Calculated properties

Crystal; Symmetry; Functional; Calculated VBM–CBM gap [eV]
ordered Mg₀.₅Zn₀.₅S; Pna2₁, No. 33; HSE06; 4.03